Compound & Symmetry & expt. & Method & Enthalpy of formation [eV per atom] \\
\hline
orthorhombic perovskite ScCrO3 & - & - & r²SCAN+U & -3.14 \\
KSrBiBr2 & P4/nmm, no. 129 & - & r²SCAN+rVV10 & -1.70 \\
CsB3O5 & P41212, no. 92 & - & r2SCAN & -2.56 \\
CaNiZnSi & Cmcm & - & r2SCAN & -0.51 \\
Cs2CaSiO4 & Pmn21, no. 31 & - & r2SCAN & -2.67 \\
NbB2 & P63/mmc & NbB2 (P6/mmm): formation enthalpy = -60 kcal/mol, or -0.867 eV/atom (298 K) & r2SCAN & -0.26 \\
ScZr3Ni2 & Cmmm, no. 65 & - & r2SCAN & -0.28 \\
Mg2BeP2 & P63/mmc, no. 194 & - & r2SCAN & -0.61 \\